DFT results

| Crystal | Symmetry | System | lab value | Theory | Remark | Result |
|---|---|---|---|---|---|---|
| MoN3Sr | P1 | arsenic atom occupying a nitrogen lattice site (As_N) (site 4 of 6), substitution level 1/18 | - | r²SCAN+D3(BJ)-ATM | - | substitution energy 2.56 eV |
| Pd2Si (dipalladium silicide) | Fm-3m | - | Pd2Si (P-62m): band gap = 0 eV (a metal, no gap) | HISS | - | theoretical band gap E_g 0.00 eV |
| SrGeF6 (strontium hexafluorogermanate) | Fm-3m | (110)-oriented surface, 11.9 Å slab | - | HISS | - | conduction band minimum below the vacuum level 2.50 eV |
| MnPt2Zn8 | Immm | (010)-oriented surface, 7.0 Å slab | - | PBEsol | not the ground state | total magnetic moment per atom 0.34 μ_B/atom |